We ran LDA on Hf<sub>0.5</sub>Zr<sub>0.5</sub>O<sub>2</sub> in the tetragonal P42/nmc structure with La replacing 6.25% of the cations and Cl replacing 3.12% of the anions (stress-free, one quasi-random Hf15Zr15La2O62Cl2 cell) (remark: the same calculation in r2SCAN+rVV10 missed its lab check; the tetragonal cell is distorted, and is tetragonal only on average) and found that its one third of the trace of the static dielectric tensor at fixed strain is 29.9, its lowest principal static dielectric constant at constant strain is 23.0, its second-largest principal static permittivity at constant strain is 27.8 and its largest principal static relative permittivity ε^S is 39.0. We ran HSE06 on Hf<sub>0.5</sub>Zr<sub>0.5</sub>O<sub>2</sub> in the tetragonal P42/nmc structure with Y replacing 3.12% of the cations and F replacing 1.56% of the anions (stress-free, one quasi-random Zr16Hf15YO63F cell) (remark: the same calculation in r2SCAN+rVV10 missed its lab check; functionals disagree widely) and found that its one third of the trace of the static dielectric tensor at fixed strain is 71.7, its lowest principal static dielectric constant at constant strain is 18.3, its second-largest principal static permittivity at constant strain is 90.9 and its largest principal static relative permittivity ε^S is 105.9. We ran r2SCAN+rVV10 on HfO<sub>2</sub>, tetragonal, S.G. P42/nmc, cation sites 9.38% La and 9.38% V (stress-free, one quasi-random Hf26La3V3O64 cell) (remark: this method missed its lab check; the tetragonal cell is distorted, and is tetragonal only on average) and found that its one third of the trace of the static dielectric tensor at fixed strain is 33.6, its lowest principal static dielectric constant at constant strain is 23.5, its second-largest principal static permittivity at constant strain is 36.2 and its largest principal static relative permittivity ε^S is 41.0. When yttrium and hydrogen co-doped monoclinic ZrO<sub>2</sub> (P21/c) with cation-site and anion-site dopant fractions of 6.25% and 3.12% respectively (stress-free, one quasi-random Zr30Y2O62H2 cell) is calculated with HSE06, the one third of the trace of the static dielectric tensor at fixed strain is 18.8, the lowest principal static dielectric constant at constant strain is 16.0, the second-largest principal static permittivity at constant strain is 19.5 and the largest principal static relative permittivity ε^S is 20.8. When P42/nmc tetragonal Hf<sub>0.5</sub>Zr<sub>0.5</sub>O<sub>2</sub>:C (3.12% of anion sites) with charge-compensating V_O (3.12% of O sites) (stress-free, one quasi-random Hf16Zr16C2O60 cell) is calculated with r2SCAN (remark: the same calculation in r2SCAN+rVV10 missed its lab check; the tetragonal cell is distorted, and is tetragonal only on average), the one third of the trace of the static dielectric tensor at fixed strain is 45.7, the lowest principal static dielectric constant at constant strain is 21.9, the second-largest principal static permittivity at constant strain is 48.9 and the largest principal static relative permittivity ε^S is 66.4. When Hf<sub>0.5</sub>Zr<sub>0.5</sub>O<sub>2</sub> in the tetragonal P42/nmc structure with Sc replacing 3.12% of the cations and F replacing 1.56% of the anions (stress-free, one quasi-random Zr16Hf15ScO63F cell) is calculated with HSE06 (remark: the same calculation in r2SCAN+rVV10 missed its lab check; functionals disagree widely), the one third of the trace of the static dielectric tensor at fixed strain is 69.4, the lowest principal static dielectric constant at constant strain is 18.0, the second-largest principal static permittivity at constant strain is 82.1 and the largest principal static relative permittivity ε^S is 108.0. When rutile TiO2 with 1 Dy for Ti and 1 interstitial H in 16 formula units (lowest arrangement found, stress-free, space group P1, the ideal rutile cell's axes a ≤ b, single domain at 0 K and fixed strain) is calculated with r2SCAN+rVV10 with PBEsol's Born charges and ε∞ (remark: this method missed its lab check; the rutile cell can't hold a distortion that may lower it; the cell is polar, so this may be a frozen ferroelectric's response; undoped rutile TiO2 comes out much too soft), the Tr(ε<sub>static</sub>)/3 is 218, the zero-frequency relative permittivity along a is 177, the b-axis static k value is 213 and the c-axis static dielectric constant is 265. We ran r2SCAN+rVV10 on monoclinic ZrO<sub>2</sub>, space group P21/c, doped with praseodymium (18.8% of cation sites) and containing 4.69% compensating oxygen vacancies (stress-free, one quasi-random Zr26Pr6O61 cell) and found that its one third of the trace of the static dielectric tensor at fixed strain is 21.0, its lowest principal static dielectric constant at constant strain is 18.5, its second-largest principal static permittivity at constant strain is 21.3 and its largest principal static relative permittivity ε^S is 23.3. When Hf<sub>0.75</sub>Zr<sub>0.25</sub>O<sub>2</sub> (Pca2₁) doped with Si at 3.12% of the cation sublattice (stress-free, one quasi-random Hf23Zr8SiO64 cell) is calculated with HSE06, the one third of the trace of the static dielectric tensor at fixed strain is 22.7, the static dielectric constant along the long a axis at fixed strain is 19.2, the clamped static relative permittivity along b is 25.1 and the static relative permittivity ε<sub>r</sub> along the polar c-axis at constant strain is 23.9. We ran LDA on perovskite KTaO3 with 4 Nb for Ta in 8 formula units (one quasi-random cell, stress-free, space group Cc, pseudocubic axes a ≤ b ≤ c, single domain at 0 K and fixed strain) (remark: the same calculation in r2SCAN+rVV10 missed its lab check; the cell is polar, so this may be a frozen ferroelectric's response; the soft mode is very sensitive to the pseudopotentials) and found that its Tr(ε<sub>static</sub>)/3 is 202, its zero-frequency relative permittivity along a is 186, its b-axis static k value is 209 and its c-axis static dielectric constant is 209. When polar orthorhombic (Pca21) Hf<sub>0.5</sub>Zr<sub>0.5</sub>O<sub>2</sub> with Y on 6.25% of the cation sites and H on 3.12% of the anion sites (stress-free, one quasi-random Hf15Zr15Y2O62H2 cell) is calculated with r2SCAN+rVV10, the one third of the trace of the static dielectric tensor at fixed strain is 22.7, the static dielectric constant along the long a axis at fixed strain is 19.6, the clamped static relative permittivity along b is 23.9 and the static relative permittivity ε<sub>r</sub> along the polar c-axis at constant strain is 24.5. When tetragonal (P42/nmc) HfO2 with Y on 6.25% of the cation sites and V on 6.25% of the cation sites (stress-free, one quasi-random Hf28Y2V2O64 cell) is calculated with LDA (remark: the same calculation in r2SCAN+rVV10 missed its lab check; the tetragonal cell is distorted, and is tetragonal only on average; linear only in small fields), the one third of the trace of the static dielectric tensor at fixed strain is 37.1, the lowest principal static dielectric constant at constant strain is 22.7, the second-largest principal static permittivity at constant strain is 40.1 and the largest principal static relative permittivity ε^S is 48.6. We ran PBEsol on monoclinic HfO<sub>2</sub>, space group P21/c, with Ca on 3.12% and W on 3.12% of cation sites (stress-free, one quasi-random Hf30CaWO64 cell) and found that its one third of the trace of the static dielectric tensor at fixed strain is 18.9, its lowest principal static dielectric constant at constant strain is 15.4, its second-largest principal static permittivity at constant strain is 19.6 and its largest principal static relative permittivity ε^S is 21.6. When anatase TiO<sub>2</sub>:Y,Mo (2 Y and 1 Mo at Ti sites, 16-formula-unit cell) (lowest arrangement found, stress-free, space group P1, the ideal anatase cell's axes a ≤ b, single domain at 0 K and fixed strain) is calculated with PBEsol (remark: the same calculation in r2SCAN+rVV10 missed its lab check; the cell is polar, so this may be a frozen ferroelectric's response), the Tr(ε<sub>static</sub>)/3 is 40.5, the zero-frequency relative permittivity along a is 47.2, the b-axis static k value is 50.2 and the c-axis static dielectric constant is 23.9. When polar orthorhombic (Pca21) Hf<sub>0.5</sub>Zr<sub>0.5</sub>O<sub>2</sub> with Al on 6.25% of the cation sites and Cl on 3.12% of the anion sites (stress-free, one quasi-random Hf15Zr15Al2O62Cl2 cell) is calculated with PBEsol, the one third of the trace of the static dielectric tensor at fixed strain is 25.2, the static dielectric constant along the long a axis at fixed strain is 20.2, the clamped static relative permittivity along b is 27.4 and the static relative permittivity ε<sub>r</sub> along the polar c-axis at constant strain is 28.1. When ZrO<sub>2</sub>, tetragonal, S.G. P42/nmc, cation sites 6.25% Ge and 6.25% Ce (stress-free, one quasi-random Zr28Ge2Ce2O64 cell) is calculated with PBEsol (remark: the same calculation in r2SCAN+rVV10 missed its lab check), the one third of the trace of the static dielectric tensor at fixed strain is 33.5, the lowest principal static dielectric constant at constant strain is 31.3, the second-largest principal static permittivity at constant strain is 31.5 and the largest principal static relative permittivity ε^S is 37.7.